{"compound": "PbZnS2", "space_group": "Pmn21", "method": "HSE06", "calculated band-gap energy [eV]": 1.07}